First-principles data

clean (110) surface of tungsten, reaction Hf(NMe2)4 → C8H23HfN4* + H* (by C-H scission; Hf(NMe2)4 = tetrakis(dimethylamido)hafnium) at a full inhibitor layer of butylphosphonic acid (bound by BuPO3H2 → PC4H10O3* + ½ H2; 5.4 per nm²), lateral cell area: 1.48 nm² | rev-vdW-DF2//r²SCAN+rVV10 (remark: not checked against measurements; a structure isn't fully relaxed; from a constrained structure, not a true saddle) | transition-state energy (relative to the separated reactants): 8.30 eV | activation barrier (from the adsorbed state): 8.94 eV | shift of the transition-state energy by the inhibitor (inhibited less uninhibited surface, each at its best site): 11.34 eV
a-SiO<sub>2</sub> (4.1 OH/nm²), reaction Mo(CO)6 → Mo(CO)5* + CO at a full inhibitor layer of butyl(dimethylamino)dimethylsilane (bound by SiMe2(nBu)(NMe2) + H* → SiC6H15* + C2H7N; 2.1 per nm²), less one molecule per cell,, lateral cell area: 1.45 nm² | ωB97M-V//r²SCAN+rVV10 (remark: not checked against measurements; one patch of a glass that a learned potential made; the slab has a lower form) | transition-state energy (relative to the separated reactants): 0.69 eV | activation barrier (from the adsorbed state): 1.29 eV | shift of the transition-state energy by the inhibitor (inhibited less uninhibited surface, each at its best site): 0.48 eV | reaction energy (from the separated reactants to the adsorbed products): 0.21 eV | reaction energy (from the separated reactants to the separated products): 0.43 eV
bare Ru(0001), reaction Hf(OtBu)4 → Hf(OtBu)3* + OtBu* (Hf(OtBu)4 = tetrakis(tert-butoxo)hafnium) at a full inhibitor layer of pyridine (bound by pyridine → pyridine*; 2.5 per nm²), 1.57 nm² cell | optB88-vdW//r²SCAN+rVV10 (remark: not checked against measurements; the inhibitors move aside, over an unknown barrier) | transition-state energy (relative to the separated reactants): 0.98 eV | activation barrier (from the adsorbed state): 2.38 eV | shift of the transition-state energy by the inhibitor (inhibited less uninhibited surface, each at its best site): 2.91 eV | reaction energy (from the separated reactants to the adsorbed products): 0.22 eV
amorphous Si<sub>3</sub>N<sub>4</sub> with 4.3 NH<sub>2</sub> and 4.3 NH per 100 Å² of surface, reaction N-[C4H8O]* + Hf(MeCp)2Me(OMe) → N-Hf(MeCp)2(OMe)* + [C4H8O]Me* (Hf(MeCp)2Me(OMe) = methoxo(methyl)bis(methylcyclopentadienyl)hafnium) at a full inhibitor layer of butanal (bound by butanal → C4H8O*; 0.9 per nm²), lateral cell area: 1.16 nm² | HSE06-D3(BJ)//r²SCAN+rVV10 (remark: not checked against measurements; a structure isn't fully relaxed; from a constrained structure, not a true saddle; its edge-sharing tetrahedra may be unusually reactive; one patch of a glass that a learned potential made; the slab has a lower form) | transition-state energy (relative to the separated reactants): 3.43 eV | activation barrier (from the adsorbed state): 4.64 eV
a-HfO<sub>2</sub> (6.7 OH/nm²), reaction O-H* + HfCp(NMe2)3 → O-Hf(C5H5)(NMe2)2* + HNMe2 (HfCp(NMe2)3 = (cyclopentadienyl)tris(dimethylamido)hafnium) at a full inhibitor layer of 1,3-dimethylimidazol-2-ylidene (bound by IMe + H* → C5H9N2*; 0.8 per nm²), lateral cell area: 1.19 nm² | rev-vdW-DF2//r²SCAN+rVV10 (remark: not checked against measurements; one patch of a glass that a learned potential made; the top may be a constrained point on the way into the layer) | transition-state energy (relative to the separated reactants): -0.71 eV | shift of the transition-state energy by the inhibitor (inhibited less uninhibited surface, each at its best site): 0.70 eV
a-Al<sub>2</sub>O<sub>3</sub> (7.2 OH/nm²), reaction MoCl5 → MoCl4* + Cl* (with one of the surface's O pulled off it and onto the Mo in the product's settled form, so that the unit has no bond to the surface), lateral cell area: 1.11 nm² | rev-vdW-DF2//r²SCAN+rVV10 (remark: r2SCAN+rVV10 missed its lab check on barriers; a higher saddle may lie on the way; one patch of a glass that a learned potential made; other bonds change too; the slab has a lower form) | transition-state energy (relative to the separated reactants): -1.41 eV